{"formula": "rhombohedral intermetallic YAu2Zn", "sg": "R-3m, rhombohedral", "xc": "DFT-r2SCAN", "L* (CIELAB colour)": 86, "color coordinate a*": -2, "b* coordinate in CIELAB colour space": 21, "chroma C*": 21}
{"formula": "monoclinic GdVO2(SeO3)2", "sg": "P2_1/m, monoclinic", "xc": "DFT-r2SCAN", "effective electron mass in the b direction [m₀]": 0.92}